Simulation summary

formula & symmetry & method & bulk elastic modulus [GPa] \\
\hline
HfGe$_3$Si$_2$N$_8$ & R3m, #160 & PET-OMat-S (machine-learned potential) & 228 \\
VWSi2C4 & P3m1 & PBEsol & 230 \\
Ba3MgAg2 & P4/mmm & HSE06 & 19 \\
ordered Ga$_{0.5}$Al$_{0.5}$P$_{0.5}$Sb$_{0.5}$ & Pmm2, #25 & PET-OMAD-S (machine-learned potential) & 63 \\
NbIrCuAl & F-43m, #216 & LDA & 226 \\
CsRb$_2$MgBr$_5$ & Immm, #71 & PET-MAD-S 1.6+D3(BJ) (machine-learned potential) & 17 \\
HfTi$_2$Fe$_2$OsAl$_6$ & Cm, #8 & MACE-MPA-0 (machine-learned potential) & 164 \\
Ti$_6$Zn$_2$As & P-62m, #189 & PBEsol & 132 \\
Al$_3$P$_2$N & P-4m2, #115 & PET-MAD-S 1.6 (machine-learned potential) & 114 \\
ordered AlSBr$_{0.5}$I$_{0.5}$ & Pmm2, #25 & MACE-MPA-0+D3(BJ) (machine-learned potential) & 27 \\
Ag$_2$CdSiO$_4$ & I-42m, #121 & SevenNet-0 (machine-learned potential) & 94 \\
BaCa2O3 & Immm & LDA & 105 \\